First-principles data

We ran r2SCAN meta-GGA on NiRu2Al3 intermetallic (space group No. 164) and found that its E_form is -0.8 eV per atom.

We ran MS-PBEl on La2PtAu (space group R3m) and found that its atomic volume is 29 Å^3/atom.

When cesium niobate (CsNbO3) (space group No. 160) is calculated with DFT (PBEsol), the ε_s is 13.

When CsRbGeCl4 (space group No. 107) (+1% uniaxial strain parallel to [110]) is calculated with DFT-LDA, the atomic volume is 30 Å^3/atom.

When hcp Al (space group P63/mmc) (-1.6% uniaxial strain along [0001]) is calculated with DFT (PBEsol), the density of states N(E) averaged over approximately E_F ± 0.2 eV is 0.409 states/eV per atom, the ⟨v_F⟩ is 14.99 10⁵ m/s and the uniaxial stress (tension positive) is -2.064 GPa.

When BaSrCaMoO6 (space group No. 216) is calculated with DFT (PBEsol), the E_form is -2.7 eV per atom.

When RbLi2AsBr6 (space group No. 148) is calculated with optB88-vdW, the E_form is -1.6 eV per atom.

We ran r2SCAN meta-GGA on Cs2GeF2Cl4 (space group No. 139) and found that its ε_s is 6.

We ran DFT (PBEsol) on GaPbIO6 (space group P312) (+1% biaxial strain in the (0001) plane) and found that its theoretical band gap is 1.5 eV.

We ran MACE-MPA-0 (machine-learned potential) on sodium chromium tin iodide (Na2CrSnI6) (space group No. 146) and found that its E_form is -0.9 eV per atom.

We ran r2SCAN+SOC on PbHg7SSe7 (space group No. 156) and found that its E_form is -0.3 eV per atom.

We ran DFT (PBEsol) on barium strontium zirconium oxide (Ba5SrZrO8) (space group No. 71) and found that its effective mass of electrons is 0.64 m0.

We ran DFT-LDA on YScPt intermetallic (space group No. 129) and found that its atomic volume is 22 Å^3/atom.

When Cd2Sn2AsSb3 (space group C2) (-1.5% uniaxial strain along [100]) is calculated with DFT (PBEsol), the strain energy is 1.059 meV per atom and the uniaxial stress (tension positive) is -0.686 GPa.

When SrHfAs2O8 (space group No. 164) is calculated with HSE06+BSE, the exciton binding energy (lowest direct state) is 0.931 eV, the optical gap (lowest bright exciton) is 4.909 eV and the refractive index at 589 nm including excitonic effects is 1.872.

We ran DFT (PBEsol) on BeAg2I2Br2 (space group No. 42) and found that its atomic volume is 31 Å^3/atom.